DFT results

According to hybrid DFT (HSE06), the (11-20) surface of Rh2Zn4GeSi (space group P-6m2) (10.2 Å film) has a vacuum work function of 4.73 eV.
According to r2SCAN+D3(BJ)-ATM, tetragonal P3Pd2Pt2Sr2(1 0 0) (space group I-4m2, #119) (film thickness 6.3 Å) has a vacuum work function of 3.97 eV.
At the hybrid DFT (HSE06) level, rhombohedral CoNiPt2(11-20) (space group R-3m, #166) (film thickness 6.7 Å) shows a vacuum work function of 4.58 eV.
According to DFT (LDA), the (110) surface of Li2CaGe (space group Fm-3m) (6.9 Å film) has a vacuum work function of 3.57 eV.
According to DFT (r2SCAN), the (100) surface of Ta4In (space group C2/m) (20.3 Å film) has a vacuum work function of 4.26 eV.
At the SCAN+rVV10 level, cubic AuBiPd2(1 1 0) (space group Fm-3m, #225) (film thickness 7.0 Å) shows a vacuum work function of 4.74 eV.
According to DFT-PBEsol, monoclinic C3Hf2Nb2(0 0 1) (space group C2/m, #12) (film thickness 10.7 Å) has a vacuum work function of 3.61 eV.
At the hybrid DFT (HSE06) level, tetragonal GeSb2Ti5(1 0 1) (space group I4/mcm, #140) (film thickness 11.5 Å) shows a vacuum work function of 3.89 eV.
According to WC, orthorhombic Au2BiSn(1 0 0) (space group Pmmn, #59) (film thickness 8.8 Å) has a vacuum work function of 4.27 eV.
At the SG4 level, the (101) surface of BaMgCu (space group P4/nmm) (7.8 Å film) shows a vacuum work function of 3.17 eV.
According to r2SCAN+SOC, the (110) surface of Pd5Zn4Al (space group P4/mmm) (6.6 Å film) has a vacuum work function of 4.75 eV.
At the DFT (r2SCAN) level, orthorhombic PdTi5(1 0 0) (space group Cmmm, #65) (film thickness 6.6 Å) shows a vacuum work function of 4.25 eV.
According to PBEsol+D3(BJ), a (001)-cut slab of BaBi2Sn (thickness t ≈ 9 Å (ordered-cell indices), Sb substitution at the outermost Bi sites) has a vacuum work function of 3.66 eV.
According to hybrid DFT (HSE06), D019 Ni3Sn(10-10) (film thickness 9.1 Å) has a vacuum work function of 4.41 eV.
At the TM level, a (001) film of RhSb (about 10 Å thick, with Bi for the outermost Sb) shows a vacuum work function of 4.21 eV.
At the DFT (r2SCAN) level, a freestanding sheet of Cl4ORuTl shows a vacuum work function of 6.87 eV.